Computed values

PET-OMat-S (machine-learned potential) gives PbSSeZn (space group #25) a ΔH_f of -0.45 eV/atom.
PBEsol gives Cu2GeTe4Zn (space group #121) (-1.5% [001] uniaxial strain) a mean atomic volume of 26.5 Å³/atom.
PBEsol gives KS2Y (space group #166) an electron effective mass m* of 0.54 mₑ.
EAM (force field) predicts that CoNiPdPt (space group #65) (+0.5% [001] uniaxial strain) has a strain energy per atom of 0.159 meV/atom and a uniaxial stress (+ tensile, − compressive) of 0.796 GPa.